Simulation summary

crystal; symmetry; system; theory; result
ordered Si0.125Ge0.875; No. 8; neutral Ge self-interstitial (Ge_{i}), periodic cell with 32 atoms; PBEsol; density of states within about 0.4 eV of the Fermi level 0.209 states/eV per atom
AlNO4; P21; (100) surface, 11.6 Å film; PBE0@PBE; ionization energy 8.52 eV